Simulation summary

* HI adsorbed on Mo(110) with a precoverage of 4.5 N(CH₃)₂ nm⁻², 1.12 nm² cell: RPBE//rev-vdW-DF2 (remark: the same calculation in rev-vdW-DF2 missed its lab check on clean surfaces; the layer rearranges into a higher form than its reference, and a lower one may exist; an adsorbed state may be short-lived) change in adsorption energy from the clean surface (positive if weaker) 0.89 eV
* CH₃ adsorbed on Si-terminated CoSi₂(111) precovered with 3.4 ethylcyclopentadienyl (EtCp) per nm², 1.49 nm² cell: rev-vdW-DF2 (remark: this method missed its lab check on clean surfaces; the layer has a lower arrangement that the search missed; the clean surface's cell may differ in width) change in adsorption energy from the clean surface (positive if weaker) 0.14 eV
* ScCl3 adsorbed on Al/Sc-terminated Al3Sc(111) precovered with 8.6 CH3 per nm², 1.16 nm² cell: optB88-vdW//rev-vdW-DF2 (remark: the same calculation in rev-vdW-DF2 missed its lab check on clean surfaces; the layer rearranges into a higher form than its reference, and a lower one may exist; it binds differently on the clean surface) change in adsorption energy from the clean surface (positive if weaker) 1.39 eV
* SiH₂Cl adsorbed on the C₆H₆-precovered, Si-terminated C54-TiSi₂(111) surface (1.7 C₆H₆/nm²), 1.82 nm² cell: r2SCAN+rVV10//rev-vdW-DF2 (remark: the same calculation in rev-vdW-DF2 missed its lab check on clean surfaces; the clean surface's cell may differ in width) change in adsorption energy from the clean surface (positive if weaker) -0.20 eV
* TaF₅/Al-terminated Al₃Ta(110) with an F precoverage of 15.1 nm⁻², 1.4 nm² cell: rev-vdW-DF2 (remark: this method missed its lab check on clean surfaces; the surface itself rearranges; the layer rearranges into a lower form than its reference; an adsorbed state may be short-lived; the layer has a lower arrangement that the search missed; the search may have missed a lower arrangement of the layer; may include a further rebuilding of the surface; it binds differently on the clean surface) change in adsorption energy from the clean surface (positive if weaker) 1.94 eV
* NH₃ on Cp-precovered Ru(101̄5) (1.8 Cp/nm²), 1.69 nm² cell: optB88-vdW//rev-vdW-DF2 (remark: the same calculation in rev-vdW-DF2 missed its lab check on clean surfaces; the clean surface's cell may differ in width) change in adsorption energy from the clean surface (positive if weaker) 0.28 eV
* SiH₃N(CH₃)₂/Si-terminated Mo₃Si(110) with an F precoverage of 14.8 nm⁻², 1.35 nm² cell: optB88-vdW//rev-vdW-DF2 (remark: the same calculation in rev-vdW-DF2 missed its lab check on clean surfaces; the surface itself rearranges; the layer rearranges into a lower form than its reference; an adsorbed state may be short-lived; it may split as it lands; may include a further rebuilding of the surface; it binds differently on the clean surface) change in adsorption energy from the clean surface (positive if weaker) 1.35 eV
* SiH2Cl2 adsorbed on Si-terminated MnP-type RhSi(011) (axes b < a < c) precovered with 8.8 Cl per nm², 1.58 nm² cell: rev-vdW-DF2 (remark: this method missed its lab check on clean surfaces; an adsorbed state may be short-lived) change in adsorption energy from the clean surface (positive if weaker) 0.15 eV
* Rh(CH₂CHCH₂)₃(ads) on O-precovered Rh(211) with an O areal density of 7.9 × 10^14 cm⁻², 1.78 nm² cell: RPBE//rev-vdW-DF2 (remark: the same calculation in rev-vdW-DF2 missed its lab check on clean surfaces; an adsorbed state may be short-lived; it may split as it lands; it binds differently on the clean surface) change in adsorption energy from the clean surface (positive if weaker) 2.51 eV
* SiH3Cl adsorbed on Si-terminated tetragonal MoSi2(112) precovered with 3.6 (Cp) per nm², 1.65 nm² cell: optB88-vdW//rev-vdW-DF2 (remark: the same calculation in rev-vdW-DF2 missed its lab check on clean surfaces; the search may have missed a lower arrangement of the layer; the clean surface's cell may differ in width) change in adsorption energy from the clean surface (positive if weaker) -0.01 eV
* AlH(CH₃)₂ on Al/Co-terminated CoAl(110) with 6.6 preadsorbed CH₃ per nm², 0.91 nm² cell: rev-vdW-DF2 (remark: this method missed its lab check on clean surfaces; the layer rearranges into a higher form than its reference, and a lower one may exist; an adsorbed state may be short-lived; it may split as it lands) change in adsorption energy from the clean surface (positive if weaker) 0.80 eV
* SiH₃Cl on NiSi(111) with mixed Ni/Si termination and a dmap precoverage of 1.9 per nm², 1.54 nm² cell, dmap: 1-dimethylamino-2-propoxide: rev-vdW-DF2 (remark: this method missed its lab check on clean surfaces; the layer has a lower arrangement that the search missed; the clean surface's cell may differ in width; it binds differently on the clean surface) change in adsorption energy from the clean surface (positive if weaker) -0.31 eV